First-principles data

1. gas-phase dissociative ionization e⁻ + Ru(acac)2(CO) → Ru(acac)2 + CO⁺ + 2 e⁻, acac: acetylacetonato: r²SCAN-D4//ωB97X-D3(BJ) (remark: not checked against measurements) thermochemical threshold energy at 0 K 15.86 eV
2. gas-phase ion-pair formation e⁻ + CdMe2 → CdMe⁺ + CH3⁻ + e⁻: B2GP-PLYP-D3(BJ)//ωB97X-D3(BJ) (remark: not checked against measurements) thermochemical threshold energy at 0 K 9.66 eV
3. the gas-phase dissociative ionization e⁻ + Mo(C6H6) → Mo + C6H6⁺ + 2 e⁻: r²SCAN-D4//ωB97X-D3(BJ) (remark: not checked against measurements) thermochemical threshold energy at 0 K 9.71 eV
4. gas-phase dissociative ionization e⁻ + MoO2(OMe)2 → MoO(OMe)2⁺ + O + 2 e⁻: CCSD(T)//ωB97X-D3(BJ) (remark: not checked against measurements; some of this molecule's thresholds have a large triples correction) thermochemical threshold energy at 0 K 13.79 eV
5. gas-phase dissociative ionization e⁻ + ZrCl4(py) → ZrCl4 + pyridine⁺ + 2 e⁻, py: pyridine: PBE0-D3(BJ)//ωB97X-D3(BJ) (remark: not checked against measurements) thermochemical threshold energy at 0 K 9.90 eV
6. gas-phase dissociative ionization e⁻ + Al(Me-amd) → Al + Me-amd⁺ (rearranged) + 2 e⁻, Me-amd: N,N'-dimethylacetamidinato: ωB97M-V//ωB97X-D3(BJ) (remark: not checked against measurements) thermochemical threshold energy at 0 K 12.59 eV
7. gas-phase dissociative electron attachment e⁻ + MoCl4(OEt) → MoCl3(OEt) + Cl⁻: r²SCAN-D4//ωB97X-D3(BJ) (remark: not checked against measurements) thermochemical threshold energy at 0 K -0.95 eV
8. gas-phase dissociative ionization e⁻ + ZrMe(OMe) → ZrMe + OCH3⁺ (rearranged) + 2 e⁻: r²SCAN-D4//ωB97X-D3(BJ) (remark: not checked against measurements; a ground state's spin is unsure) thermochemical threshold energy at 0 K 12.35 eV
9. the gas-phase dissociative ionization e⁻ + SiF3(OEt) → SiF3⁺ + OEt + 2 e⁻: PBE0-D3(BJ)//ωB97X-D3(BJ) (remark: not checked against measurements; a structure keeps a stray imaginary mode) thermochemical threshold energy at 0 K 14.32 eV
10. the gas-phase dissociative electron attachment e⁻ + CoOBr → CoBr⁻ + O: B2GP-PLYP-D3(BJ)//ωB97X-D3(BJ) (remark: not checked against measurements; a ground state's spin is unsure) thermochemical threshold energy at 0 K 3.07 eV
11. the gas-phase dissociative electron attachment e⁻ + AlHI → AlH⁻ + I: B2GP-PLYP-D3(BJ)//ωB97X-D3(BJ) (remark: not checked against measurements) thermochemical threshold energy at 0 K 2.14 eV
12. gas-phase dissociative ionization e⁻ + MoO(NMe2)2 → MoO(NMe2)⁺ + NMe2 + 2 e⁻: ωB97M-V//ωB97X-D3(BJ) (remark: not checked against measurements) thermochemical threshold energy at 0 K 10.40 eV
13. gas-phase ion-pair formation e⁻ + GaMe2Cl → GaMeCl⁺ + CH3⁻ + e⁻: B2GP-PLYP-D3(BJ)//ωB97X-D3(BJ) (remark: not checked against measurements) thermochemical threshold energy at 0 K 10.14 eV
14. the gas-phase dissociative ionization e⁻ + ZrF4(NH3) → ZrF4⁺ + NH3 + 2 e⁻: ωB97M-V//ωB97X-D3(BJ) (remark: not checked against measurements) thermochemical threshold energy at 0 K 14.76 eV
15. dissociative electron capture by gaseous NiHCl to give NiCl + H⁻: PBE0-D3(BJ)//ωB97X-D3(BJ) (remark: not checked against measurements) thermochemical threshold energy at 0 K 1.82 eV
16. gas-phase dissociative ionization e⁻ + SiH3(nPr) → SiH3 + nPr⁺ (rearranged) + 2 e⁻: B2GP-PLYP-D3(BJ)//ωB97X-D3(BJ) (remark: not checked against measurements) thermochemical threshold energy at 0 K 10.72 eV
17. Br-loss channel forming AlI2⁻ in DEA to gaseous AlBrI2: ωB97M-V//ωB97X-D3(BJ) (remark: not checked against measurements) thermochemical threshold energy at 0 K 1.34 eV
18. gas-phase ion-pair formation e⁻ + RhMe(CO)2 → Rh(CO)2⁺ + CH3⁻ + e⁻: B2GP-PLYP-D3(BJ)//ωB97X-D3(BJ) (remark: not checked against measurements; a ground state's spin is unsure) thermochemical threshold energy at 0 K 10.31 eV
19. dissociative electron attachment to gas-phase NiF producing Ni⁻ and F: ωB97M-V//ωB97X-D3(BJ) (remark: not checked against measurements) thermochemical threshold energy at 0 K 3.43 eV
20. gas-phase dissociative ionization e⁻ + TaF5(OMe2) → TaF4(OMe2) + F⁺ + 2 e⁻: r²SCAN-D4//ωB97X-D3(BJ) (remark: not checked against measurements) thermochemical threshold energy at 0 K 23.94 eV
21. gas-phase dissociative electron attachment e⁻ + Me2C=CH2 → CH3C(CH2)2 + H⁻, parent molecule: isobutene: CCSD(T)//ωB97X-D3(BJ) (remark: not checked against measurements) thermochemical threshold energy at 0 K 3.06 eV
22. the gas-phase dissociative ionization e⁻ + PbOF2 → PbF2 + O⁺ + 2 e⁻: r²SCAN-D4//ωB97X-D3(BJ) (remark: not checked against measurements) thermochemical threshold energy at 0 K 14.40 eV
23. the gas-phase dissociative electron attachment e⁻ + GeMe3(CF3) → GeMe3⁻ + CF3: B2GP-PLYP-D3(BJ)//ωB97X-D3(BJ) (remark: not checked against measurements) thermochemical threshold energy at 0 K 2.36 eV
24. gas-phase ion-pair formation e⁻ + Y(OMe)2 → Y(OMe)⁺ + OCH3⁻ + e⁻: ωB97M-V//ωB97X-D3(BJ) (remark: not checked against measurements) thermochemical threshold energy at 0 K 8.85 eV
25. gas-phase dissociative ionization e⁻ + ZrEtCl → ZrCl + C2H5⁺ + 2 e⁻: CCSD(T)//ωB97X-D3(BJ) (remark: not checked against measurements; a ground state's spin is unsure) thermochemical threshold energy at 0 K 11.17 eV
26. gas-phase dissociative ionization e⁻ + Ga(OMe)3 → Ga(OMe)2⁺ + OCH3 + 2 e⁻: r²SCAN-D4//ωB97X-D3(BJ) (remark: not checked against measurements) thermochemical threshold energy at 0 K 10.92 eV
27. dissociative electron capture by gaseous PtBr2 to give PtBr + Br⁻: B2GP-PLYP-D3(BJ)//ωB97X-D3(BJ) (remark: not checked against measurements) thermochemical threshold energy at 0 K -0.18 eV
28. the gas-phase dissociative electron attachment e⁻ + SbCl2I → SbCl2 + I⁻: CCSD(T)//ωB97X-D3(BJ) (remark: not checked against measurements) thermochemical threshold energy at 0 K -0.84 eV
29. formation of the CO⁺/W(C6H6)(CO)2⁻ ion pair in electron collisions with free W(C6H6)(CO)3 molecules: ωB97M-V//ωB97X-D3(BJ) (remark: not checked against measurements) thermochemical threshold energy at 0 K 15.34 eV
30. the gas-phase dissociative electron attachment e⁻ + SnMeI2 → SnMeI⁻ + I: CCSD(T)//ωB97X-D3(BJ) (remark: not checked against measurements) thermochemical threshold energy at 0 K -0.05 eV
31. gas-phase dissociative electron attachment e⁻ + PH2(NMe2) → PH(NMe2)⁻ + H: r²SCAN-D4//ωB97X-D3(BJ) (remark: not checked against measurements) thermochemical threshold energy at 0 K 2.35 eV
32. gas-phase dissociative ionization e⁻ + Zn(allyl)Me → Zn(allyl)⁺ + CH3 + 2 e⁻: r²SCAN-D4//ωB97X-D3(BJ) (remark: not checked against measurements) thermochemical threshold energy at 0 K 9.83 eV